Computed values

Q: What does r2SCAN + spin-orbit coupling give for p-type conduction in β-BaZrF$_6$?
A: The 300 K Seebeck coefficient when doped to 1e+18 carriers per cubic centimeter is 703 μV/K, the 300 K Seebeck coefficient when doped to 1e+19 carriers per cubic centimeter is 505 μV/K, the 300 K Seebeck coefficient when doped to 1e+20 carriers per cubic centimeter is 312 μV/K and the 300 K Seebeck coefficient when doped to 1e+21 carriers per cubic centimeter is 146 μV/K.

Task: estimate the HSE06 + spin-orbit coupling result for p-type conduction in trirutile MgTa$_2$O$_6$.
Answer: 300 K Seebeck coefficient when doped to 1e+18 carriers per cubic centimeter 574 μV/K, 300 K Seebeck coefficient when doped to 1e+19 carriers per cubic centimeter 376 μV/K, 300 K Seebeck coefficient when doped to 1e+20 carriers per cubic centimeter 188 μV/K and 300 K Seebeck coefficient when doped to 1e+21 carriers per cubic centimeter 52 μV/K

Q: What does r2SCAN + spin-orbit coupling give for p-type conduction in Sc$_2$WO$_6$ (P321, trigonal) (remark: The holes are so heavy that they may hop rather than move in bands, which the calculation assumes)?
A: The 300 K Seebeck coefficient when doped to 1e+18 carriers per cubic centimeter is 762 μV/K, the 300 K Seebeck coefficient when doped to 1e+19 carriers per cubic centimeter is 564 μV/K, the 300 K Seebeck coefficient when doped to 1e+20 carriers per cubic centimeter is 366 μV/K and the 300 K Seebeck coefficient when doped to 1e+21 carriers per cubic centimeter is 170 μV/K.

Task: estimate the r2SCAN + spin-orbit coupling result for electrons in MgMoTeO6 (P21212).
Answer: 300 K Seebeck coefficient when doped to 1e+18 carriers per cubic centimeter -657 μV/K, 300 K Seebeck coefficient when doped to 1e+19 carriers per cubic centimeter -459 μV/K, 300 K Seebeck coefficient when doped to 1e+20 carriers per cubic centimeter -265 μV/K and 300 K Seebeck coefficient when doped to 1e+21 carriers per cubic centimeter -95 μV/K

Task: estimate the HSE06 + spin-orbit coupling result for p-type conduction in Tl$_3$NbS$_4$ (I-43m, cubic).
Answer: 300 K Seebeck coefficient when doped to 1e+18 carriers per cubic centimeter 652 μV/K, 300 K Seebeck coefficient when doped to 1e+19 carriers per cubic centimeter 454 μV/K, 300 K Seebeck coefficient when doped to 1e+20 carriers per cubic centimeter 260 μV/K and 300 K Seebeck coefficient when doped to 1e+21 carriers per cubic centimeter 93 μV/K

Task: estimate the HSE06 + spin-orbit coupling result for n-type conduction in BiSb$_3$Te$_6$ (R3m, rhombohedral).
Answer: 300 K Seebeck coefficient when doped to 1e+18 carriers per cubic centimeter -92 μV/K, 300 K Seebeck coefficient when doped to 1e+19 carriers per cubic centimeter -143 μV/K and 300 K Seebeck coefficient when doped to 1e+20 carriers per cubic centimeter -52 μV/K

Q: What does r2SCAN + spin-orbit coupling give for p-type conduction in CsSnSe$_3$ (P-1, triclinic) (remark: The undoped crystal's own electrons and holes change the coefficient by 10 μV/K or more up to 10¹⁸ per cm³ at 900 K, and the second set's often at heavier doping and lower temperature too. Those values hang on the gap, and on giving electrons and holes the same relaxation time. r2SCAN usually makes a gap too narrow. HSE06 gives these bands a gap of 1.89 eV)?
A: The 300 K Seebeck coefficient when doped to 1e+18 carriers per cubic centimeter is 589 μV/K, the 300 K Seebeck coefficient when doped to 1e+19 carriers per cubic centimeter is 392 μV/K, the 300 K Seebeck coefficient when doped to 1e+20 carriers per cubic centimeter is 208 μV/K and the 300 K Seebeck coefficient when doped to 1e+21 carriers per cubic centimeter is 89 μV/K.

Task: estimate the r2SCAN + spin-orbit coupling result for electrons in AgAlSeS (Cc).
Answer: 300 K Seebeck coefficient when doped to 1e+18 carriers per cubic centimeter -291 μV/K, 300 K Seebeck coefficient when doped to 1e+19 carriers per cubic centimeter -119 μV/K and 300 K Seebeck coefficient when doped to 1e+20 carriers per cubic centimeter -31 μV/K

Q: What does HSE06 + spin-orbit coupling give for p-type conduction in Sr$_6$TeSe$_5$ (C2/m, monoclinic)?
A: The 300 K Seebeck coefficient when doped to 1e+18 carriers per cubic centimeter is 493 μV/K, the 300 K Seebeck coefficient when doped to 1e+19 carriers per cubic centimeter is 298 μV/K, the 300 K Seebeck coefficient when doped to 1e+20 carriers per cubic centimeter is 127 μV/K and the 300 K Seebeck coefficient when doped to 1e+21 carriers per cubic centimeter is 34 μV/K.

Task: estimate the r2SCAN + spin-orbit coupling result for n-type conduction in C$_7$H$_5$KOS (C2/c, monoclinic).
Answer: 300 K Seebeck coefficient when doped to 1e+18 carriers per cubic centimeter -569 μV/K, 300 K Seebeck coefficient when doped to 1e+19 carriers per cubic centimeter -372 μV/K, 300 K Seebeck coefficient when doped to 1e+20 carriers per cubic centimeter -181 μV/K and 300 K Seebeck coefficient when doped to 1e+21 carriers per cubic centimeter -60 μV/K

Q: What does HSE06 + spin-orbit coupling give for holes in Cu2MoO4 (Fddd)?
A: The 300 K Seebeck coefficient when doped to 1e+18 carriers per cubic centimeter is 539 μV/K, the 300 K Seebeck coefficient when doped to 1e+19 carriers per cubic centimeter is 342 μV/K, the 300 K Seebeck coefficient when doped to 1e+20 carriers per cubic centimeter is 158 μV/K and the 300 K Seebeck coefficient when doped to 1e+21 carriers per cubic centimeter is 44 μV/K.

Q: What does HSE06 + spin-orbit coupling give for n-type conduction in RuBr$_3$ (Pmmn, orthorhombic)?
A: The 300 K Seebeck coefficient when doped to 1e+18 carriers per cubic centimeter is -640 μV/K, the 300 K Seebeck coefficient when doped to 1e+19 carriers per cubic centimeter is -441 μV/K, the 300 K Seebeck coefficient when doped to 1e+20 carriers per cubic centimeter is -243 μV/K and the 300 K Seebeck coefficient when doped to 1e+21 carriers per cubic centimeter is -64 μV/K.